| compound | space group | theory | volume [Å3/atom] |
|---|---|---|---|
| Rh2Zn3 | P4/m | r²SCAN | 13.5 |